Calculated properties

Nb2Se9 (P-1) / r²SCAN+rVV10 / κL along a at 300 K (BTE, r2SCAN) 1.34 W/mK / phonon thermal conductivity along b at 300 K from r²SCAN Boltzmann transport calculations 1.14 W/mK / c-axis lattice thermal conductivity at 300 K from the Boltzmann transport equation with r2SCAN 1.13 W/mK / r2SCAN BTE mean free path Λ50 at 50% thermal conductivity accumulation at 300 K 24.8 nm / average lattice thermal conductivity κL at 300 K without isotope scattering (Boltzmann transport equation, r2SCAN) 1.35 W/mK / four-phonon (4ph) share of scattering among the phonons responsible for heat transport at 300 K from the Peierls–Boltzmann equation in r2SCAN 16.5 %
WB4 (P63/mmc), (10-11) surface / r2SCAN meta-GGA / surface energy σ 3.05 J m-2
orthorhombic Ba5In6O14 (Cmc21) / r2SCAN meta-GGA / bulk modulus B 62 GPa
rhombohedral Dy2Cr2Fe12Al3 (10-11) surface (R-3m) / r2SCAN meta-GGA / surface energy σ 1.76 J m-2
tetragonal AgCd2BO4 (I-42m) / HSE06, with r²SCAN's spin-orbit correction / calculated photodiode band gap 1.38 eV
hexagonal Ti8Nb (P6/mmm) / DFT (PBEsol) / formation enthalpy 0.04 eV atom⁻¹
tetragonal YScMg6 (P4/mmm) / r2SCAN meta-GGA / formation enthalpy -0.06 eV atom⁻¹
hexagonal HfB2 / r²SCAN+rVV10 / maximum directional plasma frequency ωp,max 4.73 eV
BaNiS2 (P4/nmm), gap: HSE06, wavelength: 365, period: 100, width: 30, height: 150 / r²SCAN, with independent particles / optical constant n of the film at a wavelength of 365 nm 2.41 / film k at 365 nm 0.87
Gd2ICl5 (Amm2), temperature: 300 / HSE06+D3 (remark: without scattering by spins) / lattice contribution to the thermal conductivity at 300 K, maximum over all directions (Boltzmann transport, HSE06) 3.30 W/mK / average isotopically pure lattice thermal conductivity at 300 K (BTE, HSE06) 2.00 W/mK / 300 K lattice thermal conductivity (LTC) along a from the Peierls–Boltzmann equation using HSE06 1.94 W/mK / lattice thermal conductivity κb at 300 K from HSE06 BTE calculations 3.30 W/mK / c-axis κl at T = 300 K obtained by solving the BTE at the HSE06 level 0.71 W/mK
tetragonal Ga4GeSb2Te (I-42m) / Boltzmann equation in r²SCAN+rVV10 / r2SCAN BTE coherent share of κ_lat at 300 K 0.82 % / κph anisotropy ratio (max/min, 300 K, r2SCAN-BTE) 1.14 / lattice contribution to the thermal conductivity along the least conducting axis at 300 K, calculated by solving the BTE with the r²SCAN functional 12.33 W/mK / average relative linewidth ⟨Γ/ω⟩ at 300 K from the r2SCAN phonon Boltzmann equation 0.76 % / average lattice thermal conductivity at 300 K (r2SCAN+rVV10) 13.46 W/mK
tetragonal NaSn3Se4 (I4/mmm) / r²SCAN+rVV10 / formation enthalpy -0.64 eV atom⁻¹